Calculated properties

Crystal  Space group  Theory  Mean electron mass [electron masses]
Nd4GeO8  Pnma  r2SCAN  0.52
Bi2Ge2O7  C2/m  r2SCAN  0.53